First-principles data

dissociative attachment of a free electron to an isolated ScS molecule producing Sc and S⁻ by CCSD(T)//ωB97X-D3(BJ) (remark: not checked against measurements) => thermochemical threshold energy at 0 K 2.77 eV
gas-phase dissociative ionization e⁻ + hfac → CF3CCHC(O)CF3⁺ (rearranged) + O + 2 e⁻, parent molecule: the neutral radical of the hexafluoroacetylacetonato ligand by r²SCAN-D4//ωB97X-D3(BJ) (remark: not checked against measurements) => thermochemical threshold energy at 0 K 13.74 eV
gas-phase dissociative ionization e⁻ + GaH2(NHMe) → GaH(NHMe)⁺ + H + 2 e⁻ by PBE0-D3(BJ)//ωB97X-D3(BJ) (remark: not checked against measurements) => thermochemical threshold energy at 0 K 10.02 eV
gas-phase dissociative electron attachment e⁻ + GeMe(OH)3 → Ge(OH)3⁻ + CH3 by ωB97M-V//ωB97X-D3(BJ) (remark: not checked against measurements) => thermochemical threshold energy at 0 K 0.93 eV
the gas-phase dissociative ionization e⁻ + SbOF → SbF⁺ + O + 2 e⁻ by PBE0-D3(BJ)//ωB97X-D3(BJ) (remark: not checked against measurements) => thermochemical threshold energy at 0 K 13.17 eV
gas-phase dissociative attachment (e + Mo(C<sub>6</sub>H<sub>6</sub>)(CO)<sub>2</sub> → CO + Mo(C<sub>6</sub>H<sub>6</sub>)(CO)⁻) by B2GP-PLYP-D3(BJ)//ωB97X-D3(BJ) (remark: not checked against measurements) => thermochemical threshold energy at 0 K 1.36 eV
the gas-phase dissociative ionization e⁻ + Pt(CO)2(PF3) → Pt(CO)2 + PF3⁺ + 2 e⁻ by r²SCAN-D4//ωB97X-D3(BJ) (remark: not checked against measurements) => thermochemical threshold energy at 0 K 12.23 eV
gas-phase dissociative ionization e⁻ + GaMe(OAc) → Ga(OAc)⁺ + CH3 + 2 e⁻ by PBE0-D3(BJ)//ωB97X-D3(BJ) (remark: not checked against measurements) => thermochemical threshold energy at 0 K 9.93 eV
electron-induced dipolar dissociation of gaseous GeFCl<sub>3</sub> into Cl⁻ and GeFCl<sub>2</sub>⁺ by B2GP-PLYP-D3(BJ)//ωB97X-D3(BJ) (remark: not checked against measurements) => thermochemical threshold energy at 0 K 9.18 eV
dissociative electron attachment to gas-phase BiI<sub>3</sub> yielding I⁻ and BiI<sub>2</sub> by PBE0-D3(BJ)//ωB97X-D3(BJ) (remark: not checked against measurements) => thermochemical threshold energy at 0 K -0.99 eV
electron-induced dipolar dissociation of gaseous ZrFCl<sub>3</sub> into Cl⁻ and ZrFCl<sub>2</sub>⁺ by CCSD(T)//ωB97X-D3(BJ) (remark: not checked against measurements) => thermochemical threshold energy at 0 K 9.34 eV
gas-phase dissociative electron attachment e⁻ + SnCl(NMe2) → Sn(NMe2) + Cl⁻ by PBE0-D3(BJ)//ωB97X-D3(BJ) (remark: not checked against measurements) => thermochemical threshold energy at 0 K 0.59 eV
dissociative electron attachment to gas-phase YI<sub>2</sub>(OH) yielding I⁻ and YI(OH) by B2GP-PLYP-D3(BJ)//ωB97X-D3(BJ) (remark: not checked against measurements) => thermochemical threshold energy at 0 K 1.00 eV
the gas-phase ion-pair formation e⁻ + TeOBr2 → TeBr2⁺ + O⁻ + e⁻ by r²SCAN-D4//ωB97X-D3(BJ) (remark: not checked against measurements) => thermochemical threshold energy at 0 K 10.72 eV
gas-phase dissociative electron attachment e⁻ + Hthd → (CH3)3CC(OH)CHCO + tBu⁻, parent molecule: 2,2,6,6-tetramethyl-3,5-heptanedione (enol) by B2GP-PLYP-D3(BJ)//ωB97X-D3(BJ) (remark: not checked against measurements) => thermochemical threshold energy at 0 K 3.64 eV
the gas-phase ion-pair formation e⁻ + CF3CH2OH → CF2CH2OH⁺ + F⁻ + e⁻, parent molecule: 2,2,2-trifluoroethanol by CCSD(T)//ωB97X-D3(BJ) (remark: not checked against measurements) => thermochemical threshold energy at 0 K 10.00 eV
gas-phase dissociative ionization e⁻ + SnH2(NMe3) → SnH2 + NMe3⁺ + 2 e⁻ by ωB97M-V//ωB97X-D3(BJ) (remark: not checked against measurements) => thermochemical threshold energy at 0 K 8.75 eV
gas-phase ion-pair formation e⁻ + TiCp(OH) → TiCp⁺ + OH⁻ + e⁻ by PBE0-D3(BJ)//ωB97X-D3(BJ) (remark: not checked against measurements) => thermochemical threshold energy at 0 K 9.28 eV
the gas-phase dissociative electron attachment e⁻ + SbFCl → SbCl⁻ + F by PBE0-D3(BJ)//ωB97X-D3(BJ) (remark: not checked against measurements) => thermochemical threshold energy at 0 K 2.76 eV
process IrF<sub>3</sub>Cl(g) + e⁻ → IrF<sub>2</sub>Cl(g) + F⁺(g) + 2e⁻ by B2GP-PLYP-D3(BJ)//ωB97X-D3(BJ) (remark: not checked against measurements) => thermochemical threshold energy at 0 K 20.79 eV
gas-phase dissociative ionization e⁻ + Ta(NEt)Br3 → TaBr3 + NEt⁺ (rearranged) + 2 e⁻ by B2GP-PLYP-D3(BJ)//ωB97X-D3(BJ) (remark: not checked against measurements; a ground state's spin is unsure) => thermochemical threshold energy at 0 K 13.58 eV
gas-phase dissociative ionization e⁻ + WOCl4(OMe2) → WCl4(OMe2)⁺ + O + 2 e⁻ by B2GP-PLYP-D3(BJ)//ωB97X-D3(BJ) (remark: not checked against measurements) => thermochemical threshold energy at 0 K 13.59 eV
gas-phase dissociative electron attachment e⁻ + GaMe(OSiH3) → GaMe + SiH3O⁻ by CCSD(T)//ωB97X-D3(BJ) (remark: not checked against measurements) => thermochemical threshold energy at 0 K -0.06 eV
gas-phase dissociative electron attachment e⁻ + Si(OMe)3(OPh) → Si(OMe)2(OPh) + OCH3⁻ by r²SCAN-D4//ωB97X-D3(BJ) (remark: not checked against measurements) => thermochemical threshold energy at 0 K 3.58 eV
process AsO<sub>2</sub>(g) + e⁻ → AsO(g) + O⁺(g) + 2e⁻ by PBE0-D3(BJ)//ωB97X-D3(BJ) (remark: not checked against measurements) => thermochemical threshold energy at 0 K 17.44 eV
RhOCl⁺ formation from gas-phase RhOCl<sub>2</sub> (e⁻ + RhOCl<sub>2</sub> → RhOCl⁺ + Cl + 2e⁻) by CCSD(T)//ωB97X-D3(BJ) (remark: not checked against measurements; some of this molecule's thresholds have a large triples correction; a ground state's spin is unsure; spin-contaminated) => thermochemical threshold energy at 0 K 12.83 eV
the gas-phase dissociative electron attachment e⁻ + Se(vinyl)2 → Se(vinyl)⁻ + C2H3 by ωB97M-V//ωB97X-D3(BJ) (remark: not checked against measurements) => thermochemical threshold energy at 0 K 0.98 eV
gas-phase dissociative ionization e⁻ + BH3(NHMe2) → BH3 + HNMe2⁺ + 2 e⁻ by CCSD(T)//ωB97X-D3(BJ) (remark: not checked against measurements) => thermochemical threshold energy at 0 K 9.82 eV
the gas-phase dissociative ionization e⁻ + WCl2Br → WCl2 + Br⁺ + 2 e⁻ by ωB97M-V//ωB97X-D3(BJ) (remark: not checked against measurements; a ground state's spin is unsure) => thermochemical threshold energy at 0 K 15.45 eV
gas-phase ion-pair formation e⁻ + TiCl(OMe)3 → Ti(OMe)3⁺ + Cl⁻ + e⁻ by ωB97M-V//ωB97X-D3(BJ) (remark: not checked against measurements) => thermochemical threshold energy at 0 K 7.34 eV
process HfCl<sub>3</sub>(OCH<sub>2</sub>CF<sub>3</sub>)(g) + e⁻ → HfCl<sub>2</sub>(OCH<sub>2</sub>CF<sub>3</sub>)(g) + Cl⁺(g) + 2e⁻ by PBE0-D3(BJ)//ωB97X-D3(BJ) (remark: not checked against measurements) => thermochemical threshold energy at 0 K 18.19 eV
gas-phase ion-pair formation e⁻ + V(O)Me3 → V(O)Me2⁻ + CH3⁺ + e⁻ by ωB97M-V//ωB97X-D3(BJ) (remark: not checked against measurements; unsure, as CCSD(T) disagrees) => thermochemical threshold energy at 0 K 10.40 eV